Computed values

LuO6Sc2Y (space group R3), neutral Sc antisite on the Lu site (ScLu), 40-atom host supercell, chemical potentials taken from the elemental phases / PET-MAD-S 1.6 (machine-learned potential) / formation energy: 0.19 eV
HfRuPdGa (space group I-4m2), neutral Ga vacancy, 32-atom cell, from the pure elements / DFT-PBEsol / formation energy: 2.97 eV
Cu5MgSc6 (space group Cmmm), neutral Sc antisite on the Cu site (ScCu) (site 3 of 3), 36-atom host supercell, chemical potentials taken from the elemental phases / PET-OMAD-S (machine-learned potential) / formation energy: 1.43 eV
CoGe4Ni3 (space group Pm), neutral vacant Ni site (VNi) (site 1 of 3), 32-atom host supercell, chemical potentials taken from the elemental phases / DFT-PBEsol / formation energy: 1.28 eV